Simulation summary

AlCrTiO<sub>6</sub> in P4<sub>2</sub>nm / r2SCAN+U / unscreened plasma frequency: 0.30 eV / √⟨v_F²⟩: 0.93 ×10⁵ m/s / ρλ: 559 ×10⁻¹⁶ Ω m² / lowest free-carrier plasma energy: 0.27 eV / maximum plasma frequency: 0.32 eV / figure of merit ρλ along the optimal transport axis: 505 ×10⁻¹⁶ Ω m²